The point defect Si_Al (site 1 of 2) in ScGaAl2N4 [P3m1] (1 in 8) was studied in DFT-PBEsol, where its energy of substitution equals 1.66 eV.
the (1 1 1) wolfram surface [Im-3m] (4.6 Å film) was studied in optB86b-vdW (remark: doubtful: it includes the strain energy of another functional's geometry), where its surface formation energy equals 3.91 J/m². Experimentally, W (Im-3m) has a mean surface energy of 2.9 J/m² (crystal-vapor).
the (1 1 0) CrCo surface [P4/mmm] (5.2 Å film) was studied in DFT-PBEsol (remark: doubtful), where its work function φ equals 4.72 eV.
Within r2SCAN+rVV10, the point defect N_O in romarchite (tin(II) oxide) (under +1.2% of biaxial strain in the (001) plane, 25% N) is found to have a N(E) within ~0.4 eV of E_F of 0.190 states/eV per atom.
Within PW91, the (001) surface of Ag2CuAl2 [Immm] (20.4 Å film) (remark: doubtful: it includes the strain energy of another functional's geometry) is found to have a surface formation energy of 1.16 J/m².
Within DFT-PBE, the (1 1 0) TiNiGe2 surface [Pmn21] (9.8 Å film) is found to have a work function φ of 4.45 eV.
Ti substituting for Nb in TaNb2C3 [P-3m1] (1 in 8) was studied in PET-OMat-S (machine-learned potential), where its energy of substitution equals -0.95 eV.
the (1 0 0) NbMoAs2 surface [Imm2] (8.3 Å film) was studied in DFT (LDA), where its N(E) within ~0.2 eV of E_F equals 0.839 states/eV per atom.
Within DFT-PBE, a (1 0 0)-oriented surface of rutile (titanium(IV) oxide) (9.3 Å film) is found to have a conduction band minimum below the vacuum level of 5.28 eV. Experimentally, TiO2 (rutile, P42/mnm) has an electron affinity of 4 eV.
The point defect Ga_Ge in Li2SrGeS4 [I-42m] (under +0.8% of biaxial strain in the (001) plane, 1 in 4) was studied in DFT (LDA) (remark: doubtful), where its mean dopant-site bond length (CN = 4) equals 2.250 Å.
Within DFT-PBEsol, the (1 0 0) K4IrO4 surface [I4/m] (15.6 Å film) is found to have a conduction band minimum below the vacuum level of 1.39 eV.
Within r2SCAN+D3(BJ), an atomically thin sheet of Ta2MoO8 is found to have a formation enthalpy of -2.43 eV per atom.
Within DFT-PBEsol, the (100) surface of WMoSi4 [C2/m] (11.7 Å film) is found to have a surface formation energy of 2.72 J/m².
Within DFT-PBEsol, an atomically thin sheet of PdTaNbS6 [Cm] (2 layers) is found to have a work function φ of 5.66 eV.
the (11-20) ordered W0.5Mo0.5N surface [P3m1] (4.4 Å film) was studied in DFT-PBEsol, where its surface formation energy equals 1.63 J/m².
the (0 0 1) β-manganese(IV) oxide surface [P42/mnm] (5.7 Å film) was studied in DFT-PBEsol (remark: not the ground state), where its work function φ equals 5.62 eV. In experiments on MnO2 (β, P42/mnm), the work function is 5.38 eV (pyrolytic, high vacuum after heat treatment).